First-principles data

Q: What does WC give for Au2AsPO8 (C2) (remark: doubtful: it relaxed to a cell whose proportions differ from the given one's by over 8%)?
A: The mixing enthalpy with respect to C2/c AuPO4 and C2/c AuAsO4 is 5.203 meV/atom.